Relaxed structures from a DFT study of interstitial Si at the C core of the basal 90° Shockley partial in SiC (P63mc)

They can include metastable forms and reference structures, such as a clean host or a free molecule. Learned potentials proposed many of the starting structures, and made any amorphous part.

The defect in the dipole's cell (C448Si449), relaxed in r2SCAN:
897
Lattice="19.5304 -20.1947 -1.4829 17.7455 20.1947 1.5496 0 0 12.3107" pbc="T T T"
Si 5.3 -2.244 -0.067
C 19.074 -17.975 -0.015
Si 20.867 -17.348 -0.008
C 20.962 -15.454 0.009
C 15.676 -15.427 -0.005
Si 17.449 -14.805 0.004
Si 22.753 -14.827 0.017
C 17.492 -12.912 0.021
C 22.803 -12.924 0.034
Si 15.731 -12.279 0.017
Si 21.032 -12.29 0.031
Si 26.374 -12.317 0.049
C 10.428 -10.4 0.023
C 15.737 -10.402 0.03
C 21.051 -10.397 0.043
Si 13.966 -9.781 0.028
Si 19.273 -9.767 0.04
C 8.652 -7.924 0.015
C 13.954 -7.906 0.038
Si 10.428 -7.334 0.036
Si 15.716 -7.276 0.044
C 31.806 -5.33 0.032
Si 6.938 -4.812 -0.011
Si 28.182 -4.584 0.037
C 7.007 -2.924 -0.043
C 33.719 -2.822 0.005
C 28.173 -2.61 0.002
Si 31.954 -2.157 -0.015
Si 13.664 0.24 0.042
C 26.394 -10.403 0.054
Si 24.616 -9.752 0.052
C 19.261 -7.873 0.051
C 24.619 -7.837 0.064
C 29.97 -7.84 0.052
Si 21.033 -7.238 0.06
Si 26.401 -7.186 0.066
C 10.432 -5.481 0.054
C 15.685 -5.4 0.054
C 20.99 -5.348 0.076
C 26.39 -5.264 0.078
Si 12.181 -4.834 0.057
Si 17.433 -4.747 0.067
Si 22.757 -4.699 0.087
C 12.17 -2.964 0.086
C 17.352 -2.857 0.08
C 22.651 -2.805 0.114
Si 10.426 -2.372 0.106
Si 15.576 -2.25 0.072
Si 20.832 -2.194 0.101
Si 26.238 -2.078 0.129
C 15.435 -0.359 0.061
C 20.623 -0.309 0.117
Si 18.826 0.313 0.094
Si 24.065 0.37 0.187
C 10.467 -0.504 0.298
C 25.855 -0.222 0.297
C 29.61 -0.198 1.305
C 7.761 -0.447 1.444
C 2.855 -0.32 1.448
Si 4.66 0.294 1.431
Si 31.395 0.383 1.432
Si 18.221 -17.337 1.525
C 18.312 -15.446 1.541
Si 14.823 -14.776 1.536
Si 7.771 -7.311 1.548
C 7.784 -5.444 1.541
C 4.41 -2.864 1.488
C 30.991 -2.768 1.536
Si 7.837 -2.336 1.518
Si 2.677 -2.216 1.482
Si 34.648 -2.194 1.538
Si 29.206 -2.056 1.503
C 34.849 -0.299 1.502
Si 36.644 0.328 1.521
C 4.882 2.183 1.468
C 31.572 2.273 1.505
Si 6.71 2.78 1.474
Si 33.343 2.88 1.523
Si 28.162 3.027 1.527
C 6.785 4.682 1.507
C 28.174 4.876 1.543
Si 8.594 5.285 1.545
Si 29.942 5.457 1.543
C 8.62 7.211 1.547
C 12.199 9.754 1.549
Si 10.425 10.422 1.543
C 15.793 12.294 1.535
C 21.101 12.291 1.545
Si 17.577 12.922 1.536
Si 22.874 12.906 1.548
Si 12.237 12.96 1.531
C 17.632 14.815 1.52
C 22.91 14.787 1.532
Si 19.421 15.448 1.52
Si 14.089 15.473 1.512
C 19.528 17.345 1.497
Si 17.783 17.988 1.491
C 23.629 -15.471 1.555
Si 20.093 -14.815 1.55
C 14.85 -12.894 1.553
C 20.143 -12.918 1.566
C 25.473 -12.945 1.584
Si 13.087 -12.266 1.552
Si 18.376 -12.288 1.563
Si 23.699 -12.296 1.577
C 13.087 -10.4 1.565
C 18.39 -10.402 1.575
C 23.722 -10.393 1.588
Si 11.314 -9.79 1.565
Si 16.617 -9.774 1.572
Si 21.941 -9.759 1.585
Si 27.287 -9.757 1.596
C 11.309 -7.926 1.574
C 16.603 -7.889 1.585
C 21.935 -7.858 1.598
C 27.296 -7.829 1.601
Si 13.073 -7.304 1.581
Si 18.367 -7.255 1.593
Si 23.713 -7.215 1.605
Si 29.078 -7.183 1.59
C 13.061 -5.438 1.595
C 18.326 -5.371 1.608
C 23.679 -5.317 1.622
C 29.092 -5.247 1.577
Si 9.55 -4.853 1.578
Si 14.816 -4.797 1.604
Si 20.082 -4.724 1.618
Si 25.456 -4.651 1.627
Si 30.92 -4.671 1.567
C 9.556 -2.994 1.603
C 14.787 -2.923 1.62
C 19.982 -2.832 1.638
Si 13.037 -2.372 1.621
Si 18.185 -2.218 1.63
C 13.128 -0.494 1.647
C 18.006 -0.332 1.635
Si 9.373 0.193 1.587
Si 16.212 0.283 1.636
C 10.323 1.988 1.599
C 15.957 2.176 1.618
C 21.261 2.227 1.633
C 26.428 2.395 1.636
Si 12.327 2.697 1.605
Si 17.718 2.825 1.619
Si 22.995 2.88 1.638
C 12.199 4.601 1.581
C 17.617 4.714 1.599
C 22.924 4.766 1.607
Si 14.009 5.288 1.586
Si 19.382 5.361 1.6
Si 24.665 5.442 1.595
C 13.976 7.201 1.569
C 19.337 7.255 1.582
C 24.644 7.314 1.579
C 29.949 7.327 1.56
Si 12.192 7.837 1.563
Si 17.554 7.868 1.576
Si 22.87 7.905 1.581
Si 28.178 7.935 1.563
C 17.546 9.76 1.559
C 22.858 9.779 1.568
Si 15.77 10.39 1.552
Si 21.089 10.403 1.561
Si 26.398 10.403 1.57
C 25.368 -2.751 1.664
Si 23.511 -2.16 1.66
C 23.244 -0.281 1.711
Si 21.449 0.335 1.666
Si 11.49 0.002 1.754
Si 26.629 0.549 1.878
Si 28.827 0.551 2.808
Si 5.269 -2.244 3.042
C 5.378 -0.346 3.024
C 32.218 -0.269 2.984
Si 2.006 0.317 3
Si 7.133 0.259 3.036
Si 34.011 0.344 3.035
C 7.554 2.136 3.033
C 2.198 2.208 3.014
C 29.001 2.398 3.045
Si 4.006 2.827 3.019
C 16.872 17.353 3.034
C 19.073 -17.976 3.065
Si 20.866 -17.348 3.075
C 20.962 -15.454 3.088
C 15.677 -15.427 3.072
Si 17.449 -14.805 3.081
Si 22.752 -14.826 3.098
C 17.492 -12.912 3.098
C 22.803 -12.923 3.113
Si 15.731 -12.278 3.095
Si 21.032 -12.29 3.108
Si 26.374 -12.317 3.13
C 10.427 -10.399 3.1
C 15.737 -10.401 3.109
C 21.051 -10.396 3.121
C 26.394 -10.402 3.133
Si 13.965 -9.779 3.108
Si 19.273 -9.767 3.118
Si 24.616 -9.752 3.13
C 8.652 -7.92 3.088
C 13.954 -7.905 3.121
C 19.261 -7.873 3.132
C 24.619 -7.837 3.141
C 29.969 -7.84 3.129
Si 10.424 -7.318 3.107
Si 15.716 -7.278 3.129
Si 21.032 -7.238 3.139
Si 26.401 -7.186 3.143
C 10.422 -5.456 3.117
C 15.686 -5.406 3.147
C 31.806 -5.33 3.109
Si 6.931 -4.804 3.077
Si 12.177 -4.823 3.133
Si 28.182 -4.584 3.114
C 12.16 -2.958 3.141
C 6.984 -2.921 3.061
C 33.72 -2.822 3.082
C 28.173 -2.61 3.079
Si 10.416 -2.357 3.128
Si 31.955 -2.157 3.062
C 10.346 -0.491 3.057
C 34.185 2.234 3.061
Si 9.428 2.711 3.139
Si 30.757 2.946 3.051
C 9.478 4.623 3.097
C 14.922 4.672 3.13
C 20.28 4.736 3.143
C 25.545 4.841 3.135
C 30.804 4.82 3.077
Si 11.289 5.249 3.122
Si 5.9 5.337 3.052
Si 16.703 5.332 3.133
Si 22.033 5.387 3.141
Si 27.298 5.477 3.092
C 11.296 7.182 3.099
C 16.662 7.232 3.115
C 21.996 7.274 3.122
C 27.293 7.339 3.101
Si 9.518 7.847 3.089
Si 14.871 7.841 3.109
Si 20.218 7.884 3.118
Si 25.52 7.929 3.114
C 14.873 9.746 3.091
C 9.532 9.771 3.082
C 20.206 9.769 3.102
C 25.512 9.793 3.109
Si 13.098 10.395 3.085
Si 18.434 10.397 3.095
Si 23.74 10.406 3.104
C 13.12 12.31 3.071
C 18.453 12.293 3.078
C 23.744 12.284 3.091
Si 14.912 12.93 3.07
Si 20.23 12.92 3.08
C 14.965 14.827 3.054
C 20.28 14.809 3.064
Si 22.06 15.434 3.065
Si 16.764 15.455 3.054
C 20.99 -5.348 3.156
C 26.39 -5.265 3.156
Si 17.432 -4.748 3.153
Si 22.756 -4.699 3.166
C 17.352 -2.859 3.172
C 22.65 -2.805 3.194
Si 15.573 -2.253 3.182
Si 20.83 -2.194 3.184
Si 26.238 -2.078 3.206
C 15.443 -0.364 3.199
C 20.62 -0.31 3.202
Si 18.821 0.311 3.186
C 13.235 2.088 3.156
C 18.621 2.204 3.163
C 23.873 2.262 3.183
Si 15.023 2.78 3.153
Si 20.369 2.848 3.167
Si 25.571 2.978 3.172
Si 13.646 0.196 3.293
Si 24.065 0.37 3.265
C 25.855 -0.222 3.374
C 29.611 -0.199 4.382
C 8.005 -0.393 4.496
Si 31.396 0.383 4.508
C 17.955 19.885 4.546
Si 18.219 -17.336 4.604
C 23.625 -15.464 4.641
C 18.311 -15.445 4.619
Si 14.823 -14.776 4.613
Si 20.091 -14.814 4.628
C 14.85 -12.894 4.631
C 20.142 -12.916 4.643
Si 13.086 -12.265 4.63
Si 18.375 -12.288 4.64
C 13.085 -10.399 4.643
Si 11.312 -9.787 4.639
C 11.304 -7.921 4.645
Si 7.775 -7.312 4.623
C 7.792 -5.446 4.612
Si 30.92 -4.671 4.644
C 4.392 -2.875 4.581
C 30.991 -2.768 4.613
Si 7.866 -2.282 4.586
Si 2.663 -2.218 4.573
Si 34.648 -2.194 4.617
Si 29.206 -2.057 4.58
C 2.81 -0.32 4.558
C 34.848 -0.299 4.581
Si 4.59 0.302 4.564
Si 36.643 0.327 4.604
C 4.86 2.191 4.57
C 31.572 2.273 4.582
Si 6.692 2.796 4.591
Si 33.343 2.88 4.6
Si 28.162 3.027 4.605
C 6.777 4.692 4.601
C 28.174 4.876 4.62
Si 8.591 5.285 4.64
Si 29.942 5.457 4.62
C 8.619 7.211 4.629
C 13.973 7.198 4.647
C 29.949 7.327 4.638
Si 12.191 7.835 4.638
Si 28.177 7.936 4.641
C 12.198 9.753 4.624
C 17.545 9.759 4.634
C 22.858 9.781 4.644
Si 10.424 10.422 4.62
Si 15.769 10.389 4.627
Si 21.089 10.404 4.638
Si 26.399 10.406 4.646
C 15.792 12.294 4.611
C 21.1 12.292 4.622
Si 17.576 12.922 4.613
Si 22.873 12.907 4.626
Si 12.237 12.959 4.607
C 17.631 14.815 4.597
C 22.906 14.788 4.613
Si 19.419 15.448 4.599
Si 14.089 15.473 4.589
C 19.525 17.345 4.578
Si 17.78 17.988 4.57
C 25.472 -12.94 4.666
Si 23.698 -12.293 4.657
C 18.389 -10.401 4.654
C 23.721 -10.391 4.666
Si 16.616 -9.773 4.652
Si 21.94 -9.759 4.663
Si 27.287 -9.755 4.674
C 16.603 -7.889 4.668
C 21.935 -7.857 4.676
C 27.296 -7.828 4.679
Si 13.066 -7.293 4.66
Si 18.366 -7.254 4.674
Si 23.713 -7.215 4.682
Si 29.078 -7.182 4.667
C 13.043 -5.426 4.678
C 18.324 -5.37 4.692
C 23.68 -5.317 4.7
C 29.093 -5.247 4.655
Si 9.553 -4.832 4.652
Si 14.79 -4.773 4.684
Si 20.08 -4.723 4.699
Si 25.457 -4.651 4.705
C 9.575 -2.959 4.669
C 14.718 -2.905 4.701
C 19.979 -2.831 4.721
C 25.369 -2.751 4.741
Si 12.938 -2.264 4.706
Si 18.179 -2.215 4.718
Si 23.512 -2.16 4.738
C 12.773 -0.466 4.728
C 17.999 -0.329 4.735
Si 9.855 0.179 4.734
Si 16.195 0.283 4.749
Si 21.452 0.336 4.746
C 10.322 2.05 4.678
C 15.95 2.177 4.697
C 21.262 2.228 4.71
C 26.428 2.395 4.713
Si 12.227 2.636 4.687
Si 17.711 2.824 4.696
Si 22.995 2.881 4.715
C 12.192 4.589 4.657
C 17.615 4.714 4.675
C 22.925 4.767 4.684
Si 13.99 5.277 4.665
Si 19.38 5.361 4.676
Si 24.665 5.442 4.672
C 19.337 7.254 4.658
C 24.644 7.314 4.656
Si 17.552 7.866 4.651
Si 22.87 7.906 4.657
C 23.247 -0.28 4.79
Si 26.63 0.549 4.954
Si 28.827 0.551 5.884
Si 7.233 0.24 6.024
C 19.068 -17.974 6.145
C 15.676 -15.426 6.15
Si 6.931 -4.822 6.141
C 6.991 -2.953 6.11
Si 5.288 -2.251 6.114
Si 31.955 -2.157 6.14
C 5.441 -0.351 6.082
C 32.217 -0.269 6.062
Si 1.992 0.32 6.099
Si 34.009 0.344 6.114
C 7.577 2.129 6.128
C 2.191 2.212 6.102
C 34.183 2.235 6.139
C 29.002 2.398 6.123
Si 3.999 2.837 6.112
Si 30.758 2.946 6.128
Si 5.897 5.345 6.141
C 13.12 12.311 6.148
Si 14.912 12.93 6.147
C 14.965 14.827 6.131
C 20.275 14.806 6.143
Si 22.053 15.427 6.148
Si 16.764 15.455 6.133
C 16.872 17.354 6.114
Si 20.86 -17.343 6.155
C 20.958 -15.45 6.168
Si 17.448 -14.804 6.159
Si 22.748 -14.82 6.178
C 17.491 -12.912 6.175
C 22.801 -12.918 6.192
Si 15.73 -12.278 6.173
Si 21.03 -12.288 6.187
Si 26.376 -12.314 6.209
C 10.428 -10.399 6.176
C 15.735 -10.401 6.187
C 21.05 -10.395 6.199
C 26.394 -10.4 6.211
Si 13.964 -9.777 6.184
Si 19.273 -9.766 6.196
Si 24.616 -9.751 6.208
C 8.65 -7.925 6.165
C 13.95 -7.901 6.197
C 19.262 -7.873 6.21
C 24.619 -7.836 6.219
C 29.969 -7.838 6.207
Si 10.421 -7.321 6.18
Si 15.71 -7.269 6.206
Si 21.033 -7.238 6.217
Si 26.402 -7.185 6.221
C 10.412 -5.463 6.191
C 15.671 -5.392 6.225
C 20.99 -5.348 6.234
C 26.391 -5.264 6.233
C 31.806 -5.33 6.187
Si 12.152 -4.8 6.213
Si 17.418 -4.739 6.23
Si 22.757 -4.698 6.244
Si 28.183 -4.584 6.191
C 12.096 -2.921 6.238
C 17.32 -2.849 6.248
C 33.719 -2.822 6.16
C 28.174 -2.609 6.157
Si 15.523 -2.231 6.242
Si 13.434 0.224 6.245
C 13.226 2.127 6.225
C 18.623 2.209 6.238
Si 9.463 2.693 6.219
Si 15.009 2.784 6.223
Si 20.37 2.851 6.242
Si 25.572 2.979 6.249
C 9.488 4.621 6.192
C 14.925 4.681 6.205
C 20.28 4.738 6.219
C 25.545 4.841 6.212
C 30.804 4.819 6.154
Si 11.297 5.26 6.191
Si 16.702 5.335 6.207
Si 22.034 5.388 6.218
Si 27.298 5.477 6.169
C 11.297 7.192 6.177
C 16.664 7.236 6.191
C 21.997 7.275 6.198
C 27.293 7.339 6.178
Si 14.874 7.847 6.182
Si 9.52 7.851 6.169
Si 20.218 7.884 6.194
Si 25.52 7.929 6.19
C 9.531 9.774 6.16
C 14.874 9.751 6.166
C 20.206 9.769 6.178
C 25.513 9.793 6.185
Si 13.098 10.397 6.161
Si 18.433 10.396 6.171
Si 23.741 10.406 6.18
C 18.451 12.292 6.155
C 23.746 12.284 6.167
Si 20.228 12.918 6.158
C 22.652 -2.804 6.272
Si 10.331 -2.35 6.275
Si 20.832 -2.193 6.262
Si 26.24 -2.078 6.283
C 15.319 -0.349 6.277
C 20.626 -0.308 6.281
Si 18.828 0.316 6.265
Si 24.068 0.371 6.342
C 23.874 2.263 6.261
C 25.858 -0.222 6.451
C 9.771 -0.545 6.58
C 8.224 -0.545 7.351
C 29.61 -0.199 7.459
Si 7.874 -2.376 7.638
Si 2.678 -2.217 7.65
C 2.849 -0.319 7.634
Si 4.656 0.3 7.625
Si 31.395 0.383 7.586
C 4.877 2.194 7.647
C 17.945 19.885 7.636
Si 18.216 -17.335 7.683
C 23.626 -15.462 7.715
C 18.309 -15.444 7.698
Si 14.822 -14.776 7.691
Si 20.089 -14.812 7.707
C 14.85 -12.894 7.708
C 20.14 -12.915 7.722
C 25.472 -12.94 7.743
Si 13.086 -12.266 7.707
Si 18.374 -12.286 7.718
Si 23.699 -12.293 7.735
C 13.084 -10.4 7.719
C 18.388 -10.4 7.731
C 23.722 -10.391 7.744
Si 11.312 -9.788 7.716
Si 16.615 -9.771 7.728
Si 21.941 -9.758 7.741
C 11.303 -7.923 7.721
C 16.601 -7.886 7.741
Si 7.769 -7.326 7.701
Si 13.062 -7.291 7.733
Si 18.365 -7.252 7.749
Si 29.078 -7.181 7.745
C 7.782 -5.468 7.69
C 13.033 -5.42 7.749
C 29.093 -5.246 7.733
Si 9.55 -4.885 7.745
Si 30.92 -4.67 7.722
C 4.408 -2.877 7.656
C 30.991 -2.768 7.691
Si 34.645 -2.194 7.696
Si 29.206 -2.057 7.658
C 34.842 -0.299 7.662
Si 36.634 0.329 7.686
C 31.572 2.273 7.66
Si 6.717 2.79 7.659
Si 33.342 2.88 7.678
Si 28.162 3.027 7.682
C 6.785 4.692 7.681
C 12.228 4.653 7.736
C 28.174 4.876 7.698
Si 8.6 5.288 7.719
Si 14.014 5.311 7.738
Si 24.665 5.442 7.749
Si 29.942 5.457 7.698
C 8.621 7.216 7.709
C 13.985 7.22 7.725
C 19.338 7.256 7.735
C 24.644 7.314 7.733
C 29.949 7.327 7.715
Si 12.196 7.843 7.714
Si 17.555 7.869 7.727
Si 22.87 7.905 7.734
Si 28.178 7.936 7.717
C 12.2 9.759 7.702
C 17.546 9.761 7.711
C 22.857 9.779 7.72
Si 10.425 10.425 7.697
Si 15.77 10.392 7.704
Si 21.087 10.401 7.715
Si 26.398 10.403 7.722
C 15.792 12.295 7.689
C 21.098 12.288 7.699
Si 17.576 12.921 7.69
Si 22.871 12.9 7.703
Si 12.237 12.96 7.685
C 17.63 14.814 7.676
C 22.904 14.776 7.689
Si 19.418 15.446 7.68
Si 14.089 15.473 7.667
C 19.52 17.342 7.665
Si 17.777 17.988 7.654
Si 27.288 -9.753 7.752
C 21.936 -7.857 7.753
C 27.296 -7.827 7.757
Si 23.714 -7.215 7.76
C 18.321 -5.366 7.764
C 23.681 -5.317 7.777
Si 14.773 -4.759 7.758
Si 20.078 -4.722 7.774
Si 25.457 -4.651 7.783
C 9.562 -3.054 7.795
C 14.679 -2.869 7.778
C 19.973 -2.829 7.794
C 25.371 -2.75 7.819
Si 12.888 -2.266 7.784
Si 18.17 -2.209 7.783
Si 23.515 -2.159 7.815
C 12.588 -0.388 7.838
C 17.983 -0.323 7.795
Si 16.17 0.294 7.782
Si 21.458 0.338 7.821
C 10.491 2.096 7.768
C 15.953 2.189 7.765
C 21.264 2.23 7.787
C 26.428 2.395 7.791
Si 12.302 2.748 7.754
Si 17.713 2.83 7.768
Si 22.996 2.882 7.792
C 17.618 4.719 7.75
C 22.925 4.768 7.761
Si 19.381 5.363 7.752
C 23.251 -0.28 7.867
Si 10.7 0.203 7.958
Si 26.63 0.55 8.033
Si 7.477 0.213 8.995
Si 28.827 0.551 8.962
C 5.582 -0.352 9.105
C 32.214 -0.269 9.141
C 19.069 -17.973 9.221
Si 20.862 -17.343 9.228
C 20.959 -15.451 9.244
C 15.675 -15.426 9.228
Si 17.447 -14.804 9.238
C 8.65 -7.929 9.246
Si 6.936 -4.832 9.222
C 7.008 -2.961 9.196
C 33.718 -2.822 9.239
C 28.173 -2.61 9.235
Si 5.317 -2.248 9.178
Si 31.953 -2.157 9.218
Si 2.002 0.322 9.162
Si 34.006 0.344 9.193
C 7.659 2.114 9.167
C 2.194 2.215 9.174
C 34.181 2.235 9.217
C 29.001 2.398 9.201
Si 4.004 2.838 9.177
Si 30.757 2.946 9.206
C 30.803 4.819 9.232
Si 5.899 5.343 9.213
Si 27.299 5.477 9.247
Si 9.522 7.857 9.245
C 9.532 9.778 9.238
C 14.876 9.757 9.246
Si 13.099 10.399 9.239
Si 18.433 10.397 9.249
C 13.12 12.312 9.227
C 18.452 12.292 9.233
C 23.741 12.274 9.245
Si 14.912 12.93 9.225
Si 20.229 12.917 9.235
C 14.964 14.827 9.21
C 20.278 14.804 9.221
Si 22.059 15.425 9.224
Si 16.763 15.454 9.211
C 16.868 17.352 9.194
Si 22.749 -14.823 9.253
C 17.491 -12.911 9.254
C 22.801 -12.92 9.269
Si 15.73 -12.278 9.25
Si 21.03 -12.288 9.264
Si 26.376 -12.314 9.284
C 10.428 -10.399 9.254
C 15.735 -10.401 9.263
C 21.05 -10.395 9.276
C 26.395 -10.4 9.288
Si 13.964 -9.778 9.26
Si 19.273 -9.766 9.273
Si 24.616 -9.751 9.286
C 13.95 -7.902 9.269
C 19.262 -7.873 9.285
C 24.62 -7.837 9.297
C 29.97 -7.838 9.285
Si 10.425 -7.336 9.265
Si 15.71 -7.267 9.278
Si 21.033 -7.238 9.293
Si 26.402 -7.185 9.299
C 10.421 -5.487 9.283
C 15.671 -5.386 9.291
C 20.991 -5.348 9.308
C 26.391 -5.264 9.311
C 31.806 -5.33 9.265
Si 12.158 -4.816 9.293
Si 17.42 -4.739 9.301
Si 22.757 -4.698 9.32
Si 28.183 -4.584 9.269
C 12.108 -2.935 9.326
C 17.323 -2.847 9.316
C 22.652 -2.804 9.347
Si 15.531 -2.232 9.308
Si 20.833 -2.192 9.333
C 15.335 -0.346 9.314
C 20.627 -0.307 9.35
Si 13.514 0.263 9.314
Si 18.831 0.317 9.324
C 13.265 2.158 9.299
C 18.624 2.211 9.311
C 23.874 2.263 9.339
Si 9.54 2.691 9.274
Si 15.038 2.806 9.297
Si 20.371 2.852 9.319
Si 25.572 2.979 9.327
C 9.513 4.623 9.264
C 14.939 4.698 9.283
C 20.281 4.739 9.297
C 25.545 4.842 9.29
Si 11.313 5.282 9.267
Si 16.713 5.344 9.285
Si 22.034 5.388 9.296
C 11.302 7.205 9.256
C 16.67 7.242 9.27
C 21.997 7.275 9.276
C 27.294 7.339 9.255
Si 14.881 7.858 9.26
Si 20.219 7.884 9.272
Si 25.52 7.928 9.268
C 20.206 9.768 9.256
C 25.512 9.791 9.263
Si 23.739 10.4 9.259
Si 10.342 -2.386 9.361
Si 26.24 -2.078 9.361
Si 24.069 0.371 9.42
C 25.858 -0.221 9.53
C 9.955 -0.548 9.662
C 8.306 -0.532 10.448
C 29.609 -0.198 10.538
Si 4.687 0.299 10.64
C 4.412 -2.872 10.718
Si 7.909 -2.364 10.715
Si 2.683 -2.216 10.714
Si 29.205 -2.056 10.736
C 2.871 -0.318 10.679
C 34.845 -0.299 10.738
Si 31.394 0.383 10.665
C 4.893 2.19 10.699
C 31.571 2.273 10.738
Si 6.736 2.773 10.697
C 6.793 4.679 10.743
Si 14.088 15.473 10.745
C 19.523 17.342 10.736
Si 17.779 17.988 10.729
C 17.951 19.886 10.707
Si 18.218 -17.335 10.759
C 23.63 -15.47 10.786
C 18.31 -15.444 10.775
Si 14.823 -14.776 10.769
Si 20.09 -14.813 10.784
C 14.85 -12.894 10.786
C 20.141 -12.916 10.799
C 25.473 -12.945 10.816
Si 13.087 -12.267 10.785
Si 18.375 -12.287 10.796
Si 23.699 -12.295 10.81
C 13.086 -10.401 10.796
C 18.389 -10.401 10.808
C 23.722 -10.393 10.821
Si 11.313 -9.793 10.797
Si 16.616 -9.773 10.804
Si 21.941 -9.759 10.818
Si 27.288 -9.755 10.829
C 11.307 -7.929 10.805
C 16.602 -7.887 10.814
C 21.936 -7.857 10.831
C 27.296 -7.828 10.835
Si 7.771 -7.324 10.782
Si 13.068 -7.301 10.81
Si 18.366 -7.254 10.823
Si 23.713 -7.215 10.838
Si 29.078 -7.182 10.823
C 7.788 -5.463 10.774
C 13.047 -5.433 10.823
C 18.324 -5.368 10.836
C 29.092 -5.247 10.811
Si 9.56 -4.889 10.829
Si 14.788 -4.77 10.834
Si 20.081 -4.723 10.848
Si 30.92 -4.67 10.801
C 30.99 -2.768 10.769
Si 34.647 -2.194 10.773
Si 16.21 0.294 10.832
Si 36.639 0.329 10.759
C 10.54 2.096 10.842
C 15.962 2.187 10.842
Si 12.33 2.766 10.829
Si 17.722 2.831 10.847
Si 33.342 2.88 10.757
Si 28.162 3.026 10.76
C 12.242 4.662 10.814
C 17.62 4.72 10.83
C 22.924 4.767 10.839
C 28.174 4.876 10.776
Si 8.603 5.288 10.78
Si 14.024 5.319 10.815
Si 19.384 5.364 10.832
Si 24.665 5.442 10.828
Si 29.942 5.456 10.775
C 8.622 7.215 10.783
C 13.989 7.224 10.802
C 19.339 7.257 10.814
C 24.644 7.314 10.811
C 29.949 7.326 10.793
Si 12.198 7.845 10.794
Si 17.556 7.871 10.807
Si 22.87 7.904 10.813
Si 28.178 7.935 10.795
C 12.2 9.76 10.782
C 17.546 9.762 10.791
C 22.857 9.778 10.8
Si 10.425 10.426 10.776
Si 15.77 10.392 10.784
Si 21.087 10.401 10.794
Si 26.398 10.4 10.802
C 15.792 12.295 10.768
C 21.098 12.287 10.778
Si 17.576 12.922 10.769
Si 22.871 12.898 10.781
Si 12.237 12.961 10.763
C 17.631 14.814 10.754
C 22.907 14.773 10.767
Si 19.419 15.446 10.755
C 23.68 -5.317 10.854
Si 25.457 -4.651 10.86
C 9.589 -3.054 10.887
C 14.716 -2.88 10.851
C 19.98 -2.831 10.866
C 25.369 -2.75 10.896
Si 12.942 -2.28 10.852
Si 18.182 -2.213 10.852
Si 23.513 -2.159 10.892
C 12.75 -0.389 10.87
C 18.004 -0.327 10.853
C 23.248 -0.28 10.943
Si 21.454 0.337 10.896
C 21.262 2.229 10.864
C 26.428 2.395 10.869
Si 22.995 2.881 10.87
Si 10.927 0.212 11.002
Si 26.629 0.55 11.112
Si 28.826 0.551 12.042
Si 7.353 0.226 12.082
C 5.511 -0.35 12.155
C 32.216 -0.269 12.218
Si 2.017 0.319 12.223
C 7.636 2.115 12.234
C 2.201 2.211 12.243
Si 4.011 2.828 12.242
Si 34.008 0.344 12.269
C 34.183 2.235 12.294
C 29.001 2.398 12.279
Si 9.51 2.701 12.3
Si 30.757 2.946 12.284
C 9.502 4.621 12.329
C 30.803 4.819 12.31
Si 5.902 5.336 12.28
Si 11.304 5.27 12.34
Si 27.298 5.477 12.325
C 11.3 7.194 12.335
C 16.667 7.239 12.348
C 27.294 7.339 12.333
Si 9.52 7.853 12.322
Si 14.878 7.851 12.342
Si 25.52 7.928 12.347
C 9.532 9.775 12.315
C 14.875 9.753 12.327
C 20.206 9.769 12.336
C 25.513 9.791 12.343
Si 13.099 10.398 12.319
Si 18.434 10.397 12.328
Si 23.739 10.402 12.337
C 13.12 12.311 12.305
C 18.453 12.293 12.311
C 23.743 12.277 12.324
Si 14.912 12.93 12.304
Si 20.23 12.918 12.313
C 14.965 14.827 12.288
C 20.28 14.806 12.297
Si 22.06 15.428 12.296
Si 16.764 15.455 12.288
C 16.87 17.353 12.269
C 13.271 2.124 12.381
C 18.623 2.207 12.392
C 23.872 2.262 12.417
Si 15.051 2.8 12.384
Si 20.37 2.85 12.398
Si 25.571 2.978 12.405
C 14.936 4.688 12.362
C 20.28 4.737 12.376
C 25.545 4.841 12.368
Si 16.713 5.341 12.366
Si 22.034 5.387 12.375
C 21.997 7.274 12.355
Si 20.219 7.884 12.351
C 17.961 19.885 13.777
